DFT results

Pd3Cu3Sn2 (P-6m2), lattice parameters set to Ni3Cu3Sn2 values | AM05 | computed band gap 0.00 eV
GaAl2N3 (I4/mmm), biaxially strained by -2.25% in the (100) plane | CHGNet 0.3.0 (machine-learned potential) | energy relative to the unstrained structure 13.18 meV/atom | ⟨σ∥⟩ (tension positive) -10.26 GPa
CoSn (Pm-3m) | DFT (LDA) | magnetic moment per atom 0.18 μ_B/atom
Mg2Cd (Cmcm) | LAK (remark: doubtful: it includes the strain energy of another functional's geometry) | enthalpy of mixing ΔH_mix with respect to pure P63/mmc cadmium and P63/mmc magnesium -47.44 meV/atom